{"formula": "reduced-density amorphous InGaZnO4 (ρ = 4.75 g cm⁻³)", "case": "O atom (neighbours Zn at 1.98 Å (which has 4 O), Zn at 1.99 Å (4 O), Zn at 2.02 Å (4 O), In at 2.07 Å (5 O)), pristine structure from quench run 5, 1 eV line broadening, absolute energy scale set by the measured peak of ZnO", "xc": "r²SCAN with a full core hole", "remark": "not checked against measurements; a learned potential made the glass", "O K-edge absorption cross section at the 1st of 2 peaks [Mb]": 1.40, "σ_peak (O K-edge, 2nd of 2 peaks) [Mb]": 0.57}